First-principles data

crystal & space group & system & functional & result \\
\hline
4H-silicon carbide & No. 186 & Ni_Si, 4H polytype, charge +1, spin 1/2, on the hexagonal site of Si, about Cs symmetry, nucleus: C with 3 Si at 1.87 to 1.88 Å and 1 Ni at 1.94 Å, 1.94 Å from the atom with the most spin & DD-PBE0 on HSE06 geometries & isotropic ¹³C hyperfine coupling a 64.3 MHz; axial ¹³C hyperfine coupling b (A∥ = a + 2b) 24.8 MHz; net spin on the atom (in its Voronoi cell) 0.253 electrons \\
cubic diamond (carbon) & - & O_C, charge -1, spin 1/2, about Cs symmetry, nucleus: C with 3 C at 1.47 to 1.49 Å, with the most spin & HSE06 & isotropic ¹³C hyperfine coupling a 168 MHz; axial ¹³C hyperfine coupling b (A∥ = a + 2b) 65.2 MHz; net spin on the atom (in its Voronoi cell) 0.548 electrons; net s spin on the atom (in its PAW sphere) 0.035 electrons; net p spin on the atom (in its PAW sphere) 0.355 electrons \\